[transition-state theory on ωB97M-V//r2SCAN+rVV10] amorphous HfO2 with 6.7 OH per 100 Å² of surface, reaction O-H* + HfCp(NMe2)3 → O-Hf(C5H5)(NMe2)2* + HNMe2 (HfCp(NMe2)3 = (cyclopentadienyl)tris(dimethylamido)hafnium) at a full inhibitor layer of iodoethane (bound by EtI → C2H5* + I*; 1.7 per nm²), 1.19 nm² cell, gas at 10 Pa (remark: not checked against measurements; a spectator ligand has slipped on or left its metal; from a constrained structure, not a true saddle; one patch of a glass that a learned potential made; with estimated vibrations): log10 of the net rate per site in s⁻¹ at 150 °C, ignoring competing reactions = -3.0, log10 of the net rate per site in s⁻¹ at 250 °C, ignoring competing reactions = -3.8, log10 of the net rate per site in s⁻¹ at 350 °C, ignoring competing reactions = -4.3
[transition-state theory on optB88-vdW//r2SCAN+rVV10] amorphous Si3N4, surface groups: 4.3 NH2/nm² + 4.3 NH/nm², reaction Ru(tmm)(CO)3 → Ru(tmm)(CO)2* + CO (Ru(tmm)(CO)3 = tricarbonyl(trimethylenemethane)ruthenium) at a full inhibitor layer of hexafluoroacetylacetone (enol) (bound by Hhfac + NH2* → C5HO2F6* + NH3; 1.7 per nm²), 1.16 nm² cell, gas at 10 Pa (remark: not checked against measurements; an unconfirmed saddle; its edge-sharing tetrahedra may be unusually reactive; one patch of a glass that a learned potential made; the slab has a lower form; with estimated vibrations): log10 of the net rate per site in s⁻¹ at 150 °C, ignoring competing reactions = -21.5, log10 of the net rate per site in s⁻¹ at 250 °C, ignoring competing reactions = -17.4, log10 of the net rate per site in s⁻¹ at 350 °C, ignoring competing reactions = -14.7
[transition-state theory on HSE06-D3(BJ)//r2SCAN+rVV10] amorphous SiO2 with 4.1 OH per 100 Å² of surface, reaction [C2H2N3]* + MoO2Cl2 → Cl* + [C2H2N3]MoO2Cl at a full inhibitor layer of 1,2,4-triazole (bound by triazole + OH* → C2H2N3* + H2O; 3.4 per nm²), less one molecule per cell,, 1.45 nm² cell, gas at 10 Pa (remark: not checked against measurements; one patch of a glass that a learned potential made; the slab has a lower form; with estimated vibrations): log10 of the net rate per site in s⁻¹ at 250 °C, ignoring competing reactions = -0.5, log10 of the net rate per site in s⁻¹ at 400 °C, ignoring competing reactions = -0.6, log10 of the net rate per site in s⁻¹ at 550 °C, ignoring competing reactions = -0.6
[transition-state theory on rev-vdW-DF2//r2SCAN+rVV10] clean Ru(0001) surface, reaction [C6H15O3Si]* + Ru(EtCp)(dmpd) → dmpd* + [C6H15O3Si]Ru(EtCp)* (Ru(EtCp)(dmpd) = (2,4-dimethylpentadienyl)(ethylcyclopentadienyl)ruthenium) at a full inhibitor layer of trimethoxy(propyl)silane (bound by Si(nPr)(OMe)3 → SiC6H15O3* + ½ H2; 1.9 per nm²), 1.57 nm² cell, gas at 10 Pa (remark: not checked against measurements; from a constrained structure, not a true saddle; the final products' energy is unknown; with estimated vibrations): log10 of the net rate per site in s⁻¹ at 150 °C, ignoring competing reactions = -43.1, log10 of the net rate per site in s⁻¹ at 250 °C, ignoring competing reactions = -35.1, log10 of the net rate per site in s⁻¹ at 350 °C, ignoring competing reactions = -29.6
[transition-state theory on rev-vdW-DF2//r2SCAN+rVV10] amorphous Al2O3 with 7.2 OH per 100 Å² of surface, reaction C3H9Si* + H2 → C3H10Si + H* at a full inhibitor layer of (dimethylamino)trimethylsilane (bound by SiMe3(NMe2) + H* → SiC3H9* + C2H7N; 2.7 per nm²), 1.11 nm² cell, gas at 10 Pa (remark: r2SCAN+rVV10 missed its lab check on layers' densities and losses; one patch of a glass that a learned potential made; the slab has a lower form; with estimated vibrations): log10 of the net rate per site in s⁻¹ at 150 °C, ignoring competing reactions = -25.4, log10 of the net rate per site in s⁻¹ at 250 °C, ignoring competing reactions = -20.0, log10 of the net rate per site in s⁻¹ at 350 °C, ignoring competing reactions = -16.4, log10 of the net rate per site in s⁻¹ at 450 °C, ignoring competing reactions = -13.8
[transition-state theory on rev-vdW-DF2//r2SCAN+rVV10] clean Cu(111) surface, reaction [C4H4N]* + HfCp(NMe2)3 → NMe2* + [C4H4N]Hf(C5H5)(NMe2)2* (HfCp(NMe2)3 = (cyclopentadienyl)tris(dimethylamido)hafnium) at a full inhibitor layer of pyrrole (bound by pyrrole → C4H4N* + ½ H2; 4.0 per nm²), 1.48 nm² cell, gas at 10 Pa (remark: not checked against measurements; a surface atom is drawn up, over an unknown barrier; from a constrained structure, not a true saddle; the product can fall back, so it assumes a further step that takes 1 s; with estimated vibrations): log10 of the net rate per site in s⁻¹ at 150 °C, ignoring competing reactions = -16.6, log10 of the net rate per site in s⁻¹ at 250 °C, ignoring competing reactions = -16.4, log10 of the net rate per site in s⁻¹ at 350 °C, ignoring competing reactions = -16.2
[transition-state theory on rev-vdW-DF2//r2SCAN+rVV10] bare W(110), reaction Ta(NMe2)5 → Ta(NMe2)4* + NMe2* (Ta(NMe2)5 = pentakis(dimethylamido)tantalum) at a full inhibitor layer of acetylacetone (enol) (bound by Hacac → C5H7O2* + ½ H2; 2.7 per nm²), less one molecule per cell,, 1.48 nm² cell, gas at 10 Pa (remark: not checked against measurements; a product has no bond to the surface, and might desorb; the product can fall back, so it assumes a further step that takes 1 s; with estimated vibrations): log10 of the net rate per site in s⁻¹ at 150 °C, ignoring competing reactions = -11.9, log10 of the net rate per site in s⁻¹ at 250 °C, ignoring competing reactions = -11.0, log10 of the net rate per site in s⁻¹ at 350 °C, ignoring competing reactions = -11.6
[transition-state theory on rev-vdW-DF2//r2SCAN+rVV10] bare TiN(100), reaction [C6H5N]H* + TiCl4 → [C6H5N]TiCl3* + HCl at a full inhibitor layer of aniline (bound by aniline → C6H6N* + ½ H2; 4.5 per nm²), less one molecule per cell,, 1.78 nm² cell, gas at 10 Pa (remark: not checked against measurements; a lower path may exist; from a constrained structure, not a true saddle; the top may be a constrained point on the way into the layer; with estimated vibrations): log10 of the net rate per site in s⁻¹ at 150 °C, ignoring competing reactions = -16.3, log10 of the net rate per site in s⁻¹ at 250 °C, ignoring competing reactions = -10.6, log10 of the net rate per site in s⁻¹ at 350 °C, ignoring competing reactions = -6.7
[transition-state theory on ωB97M-V//r2SCAN+rVV10] amorphous Ta2O5 with 4.7 OH per 100 Å² of surface, reaction O-H* + MoO2(acac)2 → O-MoO2(acac)* + Hacac (MoO2(acac)2 = bis(acetylacetonato)dioxomolybdenum), 1.27 nm² cell, gas at 10 Pa (remark: r2SCAN+rVV10 missed its lab check on sticking probabilities; a higher saddle may lie on the way; a lower path may exist; one patch of a glass that a learned potential made; the slab has a lower form): log10 of the net rate per site in s⁻¹ at 150 °C, ignoring competing reactions = 4.2, log10 of the net rate per site in s⁻¹ at 250 °C, ignoring competing reactions = 4.1, log10 of the net rate per site in s⁻¹ at 350 °C, ignoring competing reactions = 4.1, log10 of the net rate per site in s⁻¹ at 450 °C, ignoring competing reactions = 4.0
[transition-state theory on r2SCAN+rVV10] clean Co(0001) surface, reaction Ru(EtCp)2 → C14H17Ru* + H* (by C-H scission; Ru(EtCp)2 = bis(ethylcyclopentadienyl)ruthenium) at a full inhibitor layer of acetylacetone (enol) (bound by Hacac → C5H7O2* + ½ H2; 2.7 per nm²), less one molecule per cell,, 1.47 nm² cell, gas at 10 Pa (remark: not checked against measurements; an unconfirmed saddle; assumes that the H is carried off; the inhibitors move aside, over an unknown barrier; with estimated vibrations): log10 of the net rate per site in s⁻¹ at 150 °C, ignoring competing reactions = 2.3, log10 of the net rate per site in s⁻¹ at 250 °C, ignoring competing reactions = 1.6, log10 of the net rate per site in s⁻¹ at 350 °C, ignoring competing reactions = 1.2
[transition-state theory on HSE06-D3(BJ)//r2SCAN+rVV10] AlN(0001), with NH2 on three in four of the top Al atoms and NH3 on the rest, carrying the product of Mo(CO)6 → Mo(CO)5* + CO, reaction Mo(CO)5* + H2 → Mo(CO)4(H2)* + CO, 1.00 nm² cell, gas at 10 Pa (remark: not checked against measurements; a lower path may exist; the ligand could probably leave far faster unaided; the polar slab has an unscreened field; the saddle may be that of another motion): log10 of the net rate per site in s⁻¹ at 150 °C, ignoring competing reactions = -8.1, log10 of the net rate per site in s⁻¹ at 250 °C, ignoring competing reactions = -5.1, log10 of the net rate per site in s⁻¹ at 350 °C, ignoring competing reactions = -3.1, log10 of the net rate per site in s⁻¹ at 450 °C, ignoring competing reactions = -1.7